Computed values

[r2SCAN+rVV10] monoclinic HfTaSe4 (C2/m): density = 7.96 g/cm³, energy above competing phases = 44 meV/atom, cohesive energy = 5.50 eV/atom, states at Fermi level = 0.34 per eV per atom
[DFT (r2SCAN)] alpha-Zr: density = 6.45 g/cm³, energy above competing phases = 12 meV/atom, cohesive energy = 5.68 eV/atom, states at Fermi level = 0.76 per eV per atom [observed: density = 6506 kg/m³ (hcp), cohesive energy = 6.32 eV per atom (standard sublimation enthalpy)]
[DFT (r2SCAN)] orthorhombic SrS3 (Aea2): density = 3.03 g/cm³, energy above competing phases = 32 meV/atom, cohesive energy = 3.86 eV/atom
[DFT (r2SCAN)] monoclinic TaNbO2N2 (C2/m): density = 6.84 g/cm³, energy above competing phases = 42 meV/atom, cohesive energy = 6.96 eV/atom
[DFT (r2SCAN)] LaB3O6 (P21/c): density = 4.88 g/cm³, energy above competing phases = 2 meV/atom, cohesive energy = 6.94 eV/atom [observed: LaB3O6 (C2/c): density = 4.219 g/cm³ (single crystal, calculated from X-ray cell)]
[r2SCAN+rVV10] wurtzstannite Cu2CdGeS4: density = 4.68 g/cm³, energy above competing phases = -4 meV/atom, cohesive energy = 3.75 eV/atom [observed: density = 4.6 g/cm³ (orthorhombic, calculated from X-ray cell)]
[DFT (r2SCAN)] cubic MoSi (P213): density = 7.19 g/cm³, energy above competing phases = 107 meV/atom, cohesive energy = 5.47 eV/atom, states at Fermi level = 0.61 per eV per atom
[DFT (r2SCAN)] Nb3AlC2 (P63/mmc): density = 6.79 g/cm³, energy above competing phases = -1 meV/atom, cohesive energy = 6.99 eV/atom, states at Fermi level = 0.24 per eV per atom
[DFT (r2SCAN)] zinc-blende ZnSe (F-43m): density = 5.27 g/cm³, energy above competing phases = -527 meV/atom, cohesive energy = 2.85 eV/atom [observed: density = 5.27 g/cm³ (zincblende), cohesive energy = 2.7 eV per atom (zincblende)]
[DFT (r2SCAN)] rhombohedral La2Rh (R-3m): density = 6.54 g/cm³, energy above competing phases = 15 meV/atom, cohesive energy = 5.03 eV/atom, states at Fermi level = 0.91 per eV per atom
[DFT (r2SCAN)] monoclinic Hf4CN2 (C2/m): density = 13.19 g/cm³, energy above competing phases = 102 meV/atom, cohesive energy = 7.47 eV/atom, states at Fermi level = 0.25 per eV per atom
[r2SCAN+rVV10] rhombohedral GaGeSe (R-3m): density = 5.09 g/cm³, energy above competing phases = 8 meV/atom, cohesive energy = 3.71 eV/atom
[DFT (r2SCAN)] monoclinic Sr5Ga6O14 (P21/c): density = 4.93 g/cm³, energy above competing phases = 4 meV/atom, cohesive energy = 5.19 eV/atom
[DFT (r2SCAN)] LaY2Au3 (Cmmm): density = 10.34 g/cm³, cohesive energy = 4.61 eV/atom, states at Fermi level = 0.61 per eV per atom
[DFT (r2SCAN)] BaBi2O4 (C2/m): density = 6.82 g/cm³, energy above competing phases = -28 meV/atom, cohesive energy = 4.37 eV/atom
[DFT (r2SCAN)] half-Heusler YPdBi (F-43m): density = 8.99 g/cm³, energy above competing phases = -144 meV/atom, cohesive energy = 4.55 eV/atom
[DFT (r2SCAN)] cubic Dy2FeGa6 (Fm-3m): density = 8.23 g/cm³, energy above competing phases = 14 meV/atom, states at Fermi level = 0.31 per eV per atom
[DFT (r2SCAN)] monoclinic MgBe2Te3 (Cc): density = 4.52 g/cm³, energy above competing phases = 45 meV/atom, cohesive energy = 3.31 eV/atom
[DFT (r2SCAN)] cubic Sc6Sn2O (Fm-3m): density = 4.84 g/cm³, energy above competing phases = 47 meV/atom, cohesive energy = 4.84 eV/atom, states at Fermi level = 0.53 per eV per atom
[DFT (r2SCAN)] monoclinic Sc3MgIn2 (C2/m): density = 4.81 g/cm³, energy above competing phases = 25 meV/atom, cohesive energy = 3.52 eV/atom, states at Fermi level = 0.68 per eV per atom
[DFT (r2SCAN)] orthorhombic Mg2VN3 (Cmc21): density = 3.27 g/cm³, energy above competing phases = -116 meV/atom, cohesive energy = 4.90 eV/atom
[DFT (r2SCAN)] hexagonal Mo2Ga2C (P63/mmc): density = 7.89 g/cm³, energy above competing phases = 22 meV/atom, cohesive energy = 5.06 eV/atom, states at Fermi level = 0.35 per eV per atom
[r2SCAN+rVV10] monoclinic LiSO3F (C2/m): density = 2.41 g/cm³, energy above competing phases = -33 meV/atom, cohesive energy = 4.31 eV/atom
[DFT (r2SCAN)] tetragonal Zn4SeS3 (I-42m): density = 4.46 g/cm³, energy above competing phases = 6 meV/atom, cohesive energy = 3.10 eV/atom
[DFT (r2SCAN)] Zr4MoZn3 (P4/mmm): density = 7.35 g/cm³, energy above competing phases = 11 meV/atom, cohesive energy = 4.36 eV/atom, states at Fermi level = 0.61 per eV per atom
[DFT (r2SCAN)] cubic HfSb (P213): density = 11.29 g/cm³, energy above competing phases = 12 meV/atom, cohesive energy = 5.07 eV/atom, states at Fermi level = 0.40 per eV per atom
[DFT (r2SCAN)] Ti2C (P42/mnm): density = 4.54 g/cm³, energy above competing phases = 20 meV/atom, cohesive energy = 6.39 eV/atom, states at Fermi level = 0.62 per eV per atom
[DFT (r2SCAN)] Fe (Im-3m), no spin: density = 9.16 g/cm³, cohesive energy = 3.61 eV/atom, states at Fermi level = 2.641 per eV per atom [observed: Fe (Im-3m): density = 7.9 g/cm³ (99.95% pure); Fe (α, Im-3m): cohesive energy = 97 kcal/mol, or 4.21 eV per atom]
[r2SCAN+rVV10] Ca3AsI3 (I4132): density = 4.04 g/cm³, energy above competing phases = -20 meV/atom, cohesive energy = 3.77 eV/atom
[DFT (r2SCAN)] tetragonal PrPd2Si2 (I4/mmm): density = 7.61 g/cm³, energy above competing phases = -63 meV/atom, states at Fermi level = 0.43 per eV per atom
[DFT (r2SCAN)] simple cubic BaBiO3: density = 7.83 g/cm³, energy above competing phases = 28 meV/atom, cohesive energy = 4.51 eV/atom, states at Fermi level = 0.16 per eV per atom [observed: BaBiO3 (orthorhombic): density = 7.88 g/cm³]
[DFT (r2SCAN)] cubic Zr3Pd4Bi4 (P-43m): density = 9.52 g/cm³, energy above competing phases = 34 meV/atom, cohesive energy = 4.44 eV/atom